substitutional Co on W sites at the (112)[1-10] symmetric tilt grain boundary of C11b-WSi2, substituting on the most open W site, one solute atom per 0.82 nm² | DFT (r2SCAN) (remark: not checked against measurements) | segregation energy from a substitutional site in bulk WSi2 (negative if bound): 0.15 eV